Calculated properties

Crystal & Symmetry & System & Functional & Remark & Specific surface energy [J/m²] & experiment \\
\hline
BaFe$_2$PAs & I4mm & (1 0 0) surface, 5.7 Å thick film & PET-OMat-S (machine-learned potential) & - & 1.13 & - \\
hexagonal cadmium sulfide & - & (11-20) surface, 10.5 Å thick film & RPBE & doubtful: it includes the strain energy of another functional's geometry & 0.24 & - \\
hexagonal gallium phosphide & - & (11-20) surface, 7.7 Å thick film & DFT-LDA & - & 0.87 & GaP (F-43m): surface energy = 1.5 J/m² (single crystal, (110) face, indentation bend fracture) \\
NaLiGa$_8$ & C2/m & (0 1 0) surface, 8.4 Å thick film & r²SCAN+D3(BJ)-ATM & doubtful: it includes the strain energy of another functional's geometry & 0.77 & - \\
Ga$_5$P$_2$As$_3$ & Imm2 & (1 0 0) surface, 3.9 Å thick film & PET-OMAD-S+D3(BJ) (machine-learned potential) & - & 0.88 & - \\
Hf2N2O & C2/c & (001) surface, 9.6 Å film & LAK & doubtful: it includes the strain energy of another functional's geometry & 2.30 & - \\
Zr$_2$PdZn & P4/mmm & (1 1 0) surface, 9.5 Å thick film & GGA-PBEsol & - & 1.79 & - \\
palladium(II) selenide (PdSe) & P6$_3$/mmc & (11-20) surface, 7.6 Å thick film & GGA-PBEsol & - & 0.63 & - \\
TiCoNi$_2$Al$_2$ & Amm2 & (0 1 0) surface, 4.0 Å thick film & PET-OMat-S (machine-learned potential) & - & 1.55 & - \\
bismuth oxysulfide (Bi$_2$O$_2$S) & I4/mmm & (1 0 1) surface, 7.3 Å thick film & r²SCAN+D3(BJ) & doubtful: it includes the strain energy of another functional's geometry & 0.60 & - \\
orthorhombic C1 Ge1 Mn2 Y1 (100) & Cmcm & slab thickness = 7.4 Å & r²SCAN & doubtful: it includes the strain energy of another functional's geometry & 1.92 & - \\
orthorhombic nickel germanide & - & (0 1 0) surface, 5.1 Å thick film & GGA-PBE & doubtful: it includes the strain energy of another functional's geometry & 1.44 & - \\
CoNiSi2 & Pmm2 & (110) surface, 6.5 Å film & SevenNet-0 (machine-learned potential) & - & 1.01 & - \\
scandium aluminate (ScAlO$_3$) & R3c & (11-20) surface, 10.2 Å thick film & SevenNet-l3i5 (machine-learned potential) & - & 1.44 & - \\
O3-sodium cobalt oxide & - & (11-20) surface, 7.3 Å thick film & revPBE & doubtful: it includes the strain energy of another functional's geometry & 1.46 & - \\
CdSnSb$_2$ & P3m1 & (11-20) surface, 6.9 Å thick film & GGA-PBEsol & - & 0.37 & - \\